Calculated properties

* methylated amorphous SiO2 (a model of SiOCH), with 2.8 Si-CH3 and 1.4 OH per nm², carrying the product of O-H* + Ru(EtCp)(dmpd) → O-Ru(EtCp)* + Hdmpd, H2 adsorbed, cell footprint 1.45 nm²: transition-state theory on r2SCAN+rVV10 (remark: not checked against measurements; one patch of a glass that a learned potential made; the precursor's own reaction is doubtful; the slab may have a lower form) Arrhenius desorption activation energy of the intact molecule at 250 °C 0.42 eV, log10 of the frequency factor for molecular desorption in s⁻¹ at 250 °C 15.3, log10 of the rate coefficient for molecular desorption in s⁻¹ at 150 °C 10.3, log10 of the rate coefficient for molecular desorption in s⁻¹ at 250 °C 11.3, log10 of the rate coefficient for molecular desorption in s⁻¹ at 350 °C 11.9, log10 of the rate coefficient for molecular desorption in s⁻¹ at 450 °C 12.4